DFT results

At the RPBE level, Ru on the Si site at the (110) twin boundary in MnP-type NiSi (areal solute density 1/0.68 nm⁻²) (remark: not checked against measurements; a lower, rearranged form isn't counted; the fracture surfaces are metastable) shows a Rice-Wang change in the work of separation per solute atom (negative if embrittling) (solute at its most stable site on either fracture surface) of -0.73 eV.
At the r2SCAN with semicore states level, a Zn atom (bonded to 4 O at 1.93 to 2.04 Å) (the higher in coupling of 2 such) in amorphous Ga-Zn oxide (Ga:Zn = 1:5) (defect-free, quenched sample 2) (remark: such values missed their lab check; a learned potential made the glass) shows a quadrupole coupling C_Q of ⁶⁷Zn of 23.8 MHz.
At the RPBE//rev-vdW-DF2 level, CCHCHCHCHC_ad → 2 CHCHC_ad on Ru(10-15) (remark: not checked against measurements) shows a reaction energy (each species adsorbed separately) of -0.17 eV.
At the optB88-vdW//rev-vdW-DF2 level, the reaction CoH* + H* → Co* + H2* on Al/Co-terminated CoAl(110) (remark: the same calculation in rev-vdW-DF2 missed its lab check; the program warned about an electronic state; probably too high; only an estimate, as no saddle converged) shows an activation barrier from the separately adsorbed reactants of 0.95 eV.
At the r2SCAN level, a tungsten-for-aluminum substitution in ordered In0.125Al0.875N (space group Cm, #8) (ordered-alloy cell, site 4b, N coordination number 4, mean interatomic distance to these N atoms 1.90 Å) (remark: this charge state isn't settled) shows a distance from the W atom to its nearest neighbour, N (charge 0) of 2.02 Å, a displacement of the W atom from the lattice site (charge 0) of 0.24 Å, a distance from the W atom to its nearest neighbour, N (charge -1) of 2.04 Å and a displacement of the W atom from the lattice site (charge -1) of 0.29 Å.
At the r2SCAN level, an O atom (bonded to 2 In, 1 Ga and 1 Zn; 3.55 Å from the defect) at interstitial H (charge +1; as a hydroxyl; nearest metals Ga at 2.3 Å, Ga at 2.3 Å, Zn at 2.7 Å, In at 2.8 Å and Zn at 3.0 Å) in amorphous InGaZnO_x (In/Ga/Zn molar ratio 2/1/2) (remark: such values missed their lab check; a learned potential made the glass) shows a quadrupole coupling C_Q of ¹⁷O of 2.78 MHz and a field-gradient asymmetry η of 0.68.
According to DD-r2SCAN, C on Si's site next to O on C's site in 3C-SiC (space group F-43m) (in its lowest form at each charge) (remark: not checked against measurements) has a lowest principal value of the elastic dipole (positive if it expands the crystal) (charge +1, Fermi level at the valence band top) of -21.5 eV, a middle principal value of the elastic dipole (positive if it expands the crystal) (charge +1, Fermi level at the valence band top) of -21.5 eV and a highest principal value of the elastic dipole (positive if it expands the crystal) (charge +1, Fermi level at the valence band top) of 7.0 eV.
At the r2SCAN level, an O atom (bonded to 1 In, 1 Ga and 1 Zn; 3.03 Å from the defect) at an O vacancy holding one H (charge +1; as H on metal; the missing O was bonded to 2 In and 2 Zn; nearest metals Zn at 1.8 Å, Zn at 1.8 Å, In at 2.6 Å, In at 2.7 Å and Ga at 2.8 Å) in amorphous InGaZnO4 (cooled at 270 K/ps) (remark: not checked against measurements; a learned potential made the glass; without the cell's charged background, about 0.2 eV higher per unit of positive charge; with the core hole its sign may differ) shows an initial-state O 1s binding-energy shift (relative to its element's mean in the defect-free film) of 0.26 eV and an initial-state O 1s binding-energy shift (relative to the same atom without the defect) of 0.21 eV.
According to rev-vdW-DF2, the reaction Ni(tmeda)Cl2* + H* → Ni(tmeda)Cl* + HCl* on Si-terminated NiSi2(111) (tmeda: tetramethylethylenediamine) (remark: this method puts whole depositions too far uphill) has a reaction energy (each species adsorbed separately) of -0.39 eV.
According to r2SCAN, an In atom (bonded to 5 O; 3.77 Å from the defect) at an O vacancy holding one H (charge -1; as H on metal; the missing O was bonded to 3 In and 1 Zn; nearest metals Zn at 1.9 Å, In at 2.2 Å, In at 2.6 Å, In at 3.1 Å and Zn at 3.7 Å) in amorphous InGaZnO_x (In/Ga/Zn molar ratio 1/1/2) (remark: such values missed their lab check, which had only other elements; a learned potential made the glass; metals trap two of the electrons, and in HSE06 such forms are almost never as stable as charge +1; includes a lasting rearrangement of the glass) has a quadrupole coupling C_Q of ¹¹⁵In of 256 MHz and a field-gradient asymmetry η of 0.08.
According to r2SCAN+rVV10 on rescaled r2SCAN geometries, F trapped at a vacancy of Ni in NiAl (space group Pm-3m) (F next to 2 Al, including the vacancy's formation, F taken from F2 gas, removed Ni referred to the pure element) (remark: not checked against measurements) has a solution energy (without zero-point energy) of -0.84 eV and a solution energy (with zero-point energy from r2SCAN) of -0.83 eV.
At the r2SCAN+rVV10//rev-vdW-DF2 level, CH3CCH* dissociation to CH3CC* + H* at the (111) surface of nickel (remark: the same calculation in rev-vdW-DF2 missed its lab check) shows an activation barrier from the adsorbed reactant of 1.06 eV and an energy of the transition state relative to the gas-phase reactant of -1.81 eV.
At the HSE06 level, polar orthorhombic (space group No. 29) HfO2 co-substituted with Al (12.5% of cation sites) and Ti (6.25% of cation sites) plus compensating O-site vacancies (3.12% of O sites) (stress-free, one Hf26Al4Ti2O62 SQS, monodomain, 1 = long axis, 3 = polarization direction with fluorite as the nonpolar reference) (remark: not checked against measurements; the polar phase is strongly distorted) shows a piezoelectric constant d33,f of a clamped film (along c) of -5.60 pm/V.
At the r2SCAN level, O migration by the vacancy mechanism in rock-salt ZrN (space group Fm-3m) (path: the lowest for long-range travel, on N's site, paired with a vacancy of N) (remark: not checked against measurements) shows a migration barrier of 3.57 eV.
According to harmonic transition-state theory on RPBE//rev-vdW-DF2, the elementary step Ti(N(CH3)2)(NH2)* + H* → Ti(NH2)* + HN(CH3)2* over TiN(100) with mixed N/Ti termination (remark: the saddle is only one stage's, and another may be higher; DFT didn't follow the whole path) has a log10 of the forward rate constant in s⁻¹ (200 °C, per site at unit coverages) of -3.2, a log10 of the forward rate constant in s⁻¹ (300 °C, per site at unit coverages) of -0.3, a log10 of the forward rate constant in s⁻¹ (400 °C, per site at unit coverages) of 1.8 and a log10 of the backward rate constant in s⁻¹ (300 °C, per site at unit coverages) of 9.5.
At the HSE06 on r2SCAN+rVV10 geometries level, the 180-degree domain wall lying in the (100) plane of tetragonal BaTiO3 (-0.5% in-plane biaxial strain, polar axis out of plane) (remark: not checked against measurements) shows a wall energy of 13.3 mJ/m².
At the rev-vdW-DF2//r2SCAN+rVV10 level, the reaction [C4H9S]* + HfCl4 → Cl* + [C4H9S]HfCl3 at a full inhibitor layer of butanethiol (bound by BuSH → C4H9S* + ½ H2; 6.1 per nm²) on clean (111) surface of copper (A = 1.48 nm² per cell) (remark: not checked against measurements; from a constrained structure, not a true saddle) shows a transition-state energy (relative to the separated reactants) of 3.55 eV and an activation barrier (from the adsorbed state) of 3.83 eV.
According to a collision-limit estimate on ωB97M(2)//PBE0-D3(BJ), the gas-phase reaction Zr(NMe2)3(OMe) → Zr(NMe2)2(OMe) + NMe2 (remark: not checked against measurements) has a log10 of an upper bound on the high-pressure rate constant in s⁻¹ (200 °C) of -20.7, a log10 of an upper bound on the high-pressure rate constant in s⁻¹ (300 °C) of -13.6 and a log10 of an upper bound on the high-pressure rate constant in s⁻¹ (400 °C) of -8.7.
According to PBEsol ΔSCF on HSE06 geometries, the mean line of the regular O atoms inside the orthorhombic Hf0.5Zr0.5O2 in a stack of amorphous Al2O3 with an orthorhombic Hf0.5Zr0.5O2(100) overlayer (remark: one small model of the interface; the alloy is an ordered stand-in) has a core-level O 1s binding energy (from the valence band maximum of orthorhombic Hf0.5Zr0.5O2, calibrated to one measured line) of 528.40 eV.
According to detailed balance with unit sticking on optB88-vdW//rev-vdW-DF2, Rh(C5H7O2)3 adsorbed on the (211) facet of Rh (acac: acetylacetonate) (remark: the same calculation in rev-vdW-DF2 missed its lab check on binding energies) has a log10 of the desorption rate constant in s⁻¹ (200 °C) of -10.8, a log10 of the desorption rate constant in s⁻¹ (300 °C) of -5.2 and a log10 of the desorption rate constant in s⁻¹ (400 °C) of -1.4.
According to rev-vdW-DF2, an ordered monolayer of the carboxylic acid C12H24O2 (R-COOH → RCOO* + H*, R = undecyl, H* on a surface anion) on bare (001) surface of the monoclinic polymorph of HfO2 (Γ = 2.53 molecules nm⁻², 2/cell) (remark: this kind of calculation missed its lab check; such changes were mostly too negative; includes a rearrangement of the surface) has a change in work function on coating (the step in the vacuum level, with no band bending) of -1.74 eV.
At the B3LYP-D4/C-PCM level, transition state 3 of the Si(OSiH3)2F-OSiH3 + HF2⁻ reaction in water (Si–O scission pathway, cluster model of SiO2) (3 further explicit waters, etchant at 1 mol/L, associative path; at this point: Si-O breaks) shows a Si-O distance (bond to the leaving group) of 2.713 Å and a magnitude of the imaginary frequency of 52 cm-1.
At the HSE06 on r2SCAN geometries level, a Ga atom (neighbours O at 1.79, 1.86, 1.89 and 1.90 Å; nearest metal Ga at 2.96 Å; 5.03 Å from the defect) at an O vacancy (charge +1; the missing O was bonded to 1 Ga and 2 Zn; nearest metals Zn at 1.6 Å, Zn at 2.0 Å, Ga at 2.8 Å, Ga at 3.2 Å and Ga at 3.4 Å) in amorphous oxide of Ga and Zn in the atomic ratio 1:1 (remark: a learned potential made the glass; this form is never the stable one in HSE06) shows a net s spin on the atom (in its PAW sphere) of 0.002 electrons, a net p spin on the atom (in its PAW sphere) of 0.002 electrons and a net d spin on the atom (in its PAW sphere) of 0.000 electrons.
According to HSE06 at r2SCAN's lattice, the complex formed by hydrogen at an interstitial site and a native carbon interstitial in diamond (carbon) (charge state +1, Cs symmetry) has a bond length C-H (at the defect) of 1.013 Å.
At the r2SCAN level, a copper-for-ruthenium substitution in ruthenium monoaluminide (space group Pm-3m, #221) (element-rich limits at μi = μi(pure element) or where a vacancy formation energy reaches zero, other compounds neglected) (remark: not checked against measurements) shows a solution energy (Ru-rich, Cu from bulk Cu) of 0.20 eV and a solution energy (Al-rich, Cu from bulk Cu) of -1.23 eV.
At the transition-state theory on r2SCAN+rVV10 level, the reaction N-H* + CoCp(CO)2 → N-Co(CO)2* + CpH (CoCp(CO)2 = dicarbonyl(cyclopentadienyl)cobalt) on amorphous Si3N4 surface with 4.3 NH2 nm⁻² and 4.3 NH nm⁻² (at a gas pressure of 10 Pa, in a 1.16 nm² simulation cell) (remark: this method missed its lab check on sticking probabilities; its edge-sharing tetrahedra may be unusually reactive; one patch of a glass that a learned potential made; the slab has a lower form; with estimated vibrations) shows a log10 of the net rate per site in s⁻¹, ignoring competing reactions (150 °C) of -14.7, a log10 of the net rate per site in s⁻¹, ignoring competing reactions (250 °C) of -12.4, a log10 of the net rate per site in s⁻¹, ignoring competing reactions (350 °C) of -10.7 and a log10 of the net rate per site in s⁻¹, ignoring competing reactions (450 °C) of -9.6.
At the r2SCAN+rVV10 level, a free-standing (0001)-cut membrane of corundum-structured Al2O3 (R-3c) comprising 8 cationic layers (Miller indices based on a 4.8 × 4.8 × 13.0 Å unit cell, replacement of 3 O with 2 N, 1 such per 20 Å² cell on each surface) (remark: the same calculation in HSE06 missed its lab check; it may have no barrier to the lower form; only metastable; the k-mesh can miss a band edge) shows an ionisation energy (from the bulk band edge, face with the higher vacuum level) of 8.80 eV and an ionisation energy (from the bulk band edge, face with the lower vacuum level) of 7.59 eV.
At the RPBE//rev-vdW-DF2 level, the reaction Hf(HN(CH3)2)(N(CH3)2)N* → Hf(N(CH3)2)N* + HN(CH3)2* on Hf/N-terminated HfN(100) (remark: this method puts whole depositions too far uphill; the program warned about an electronic state) shows a reaction energy (each species adsorbed separately) of 0.58 eV.
According to r2SCAN+rVV10, polar orthorhombic (Pca21) HfO2 with La on 6.25% of the cation sites and Mo on 3.12% of the cation sites (stress-free, one quasi-random Hf29La2MoO64 cell, uniform polarization reversal with oxygen crossing the cation planes, through Pbcm) has a volume per cation site (at the transition state) of 33.11 Å³ and a calculated band gap (at the transition state) of 2.1 eV.
According to RPBE//rev-vdW-DF2, the reaction CH3C* → CH3* + C* on Ir(211) has an activation barrier from the adsorbed reactant of 1.59 eV.
At the r2SCAN+rVV10 level, one He atom in hydrogenated amorphous silicon carbonitride (SiCN:H) with 21% H (modelled as Si46N32C26H28) (at one cell's bottleneck, in a ring of 10 Si, 6 C and 4 N atoms, centred 1.73 Å from the nearest atom of the undisturbed glass, closest contact He to H 1.93 Å, at the transition state) (remark: the glass is a bond-switching model) shows a Bader charge of He of -0.02 e, a largest displacement of an atom of the glass of 0.23 Å and a strain energy of the glass of 0.04 eV.
At the RPBE on rescaled r2SCAN geometries level, the N–vacancy complex in zirconium (space group P6_3/mmc, #194) (N coordinated by 5 Zr, vacancy formation energy included, N from NH3 releasing H2) (remark: not checked against measurements; a site further from the vacancy may bind it more) shows a solution energy (without zero-point energy) of -0.03 eV and a solution energy (with zero-point energy from r2SCAN) of -0.45 eV.